DFT results

1. C16H18ClNO2 (P21): r2SCAN+rVV10 enthalpy of formation -0.20 eV per atom
2. GeIr2Se5 (P2/m): r2SCAN+rVV10 electron effective mass along a 0.49 m_0, electron effective mass along the b axis 1.2 m_0, m_e* (⊥ ab) 11 m_0
3. HfNbCAs (P-6m2): DFT (r2SCAN) bandwidth of hyperbolic dispersion 0.00 eV, average interband ε₂ between 800 and 2500 nm 39
4. KTl2VF6 (P21/c): r2SCAN+U total magnetic moment per atom 0.20 μB/atom